Simulation summary

With r2SCAN+U, we obtain for Ti2VO6 in #136 a total magnetic moment per atom of 0.00 Bohr magnetons per atom. Calculations on indium sulphide in #151 with r2SCAN meta-GGA yield a total magnetic moment per atom of 0.00 Bohr magnetons per atom. With r2SCANh, we obtain for Sn4GeSbI in Fdd2 a total magnetic moment per atom of 0.00 Bohr magnetons per atom. Calculations on nickelskutterudite (NiAs3) in Im-3 with r2SCAN meta-GGA yield a total magnetic moment per atom of 0.00 Bohr magnetons per atom. With r2SCAN meta-GGA, we obtain for Sc2NS in #227 a total magnetic moment per atom of 0.00 Bohr magnetons per atom. With r2SCAN+rVV10, we obtain for Pd5TlTe2 in #139 a total magnetic moment per atom of 0.00 Bohr magnetons per atom. Calculations on HfOSe in #198 with rev-vdW-DF2 yield a total magnetic moment per atom of 0.00 Bohr magnetons per atom. With r2SCAN meta-GGA, we obtain for Rh4Pd4Ge in #139 a total magnetic moment per atom of 0.00 Bohr magnetons per atom. With r2SCAN+rVV10, we obtain for Na4Li7CuP4 in #215 a total magnetic moment per atom of 0.00 Bohr magnetons per atom. Calculations on LiTiNbPd in #129 with r2SCAN meta-GGA yield a total magnetic moment per atom of 0.00 Bohr magnetons per atom. Calculations on ilmenite-type zinc metasilicate with HSE06 hybrid DFT yield a total magnetic moment per atom of 0.00 Bohr magnetons per atom. With r2SCAN meta-GGA, we obtain for In2GaAlSiTe4 in #1 a total magnetic moment per atom of 0.00 Bohr magnetons per atom.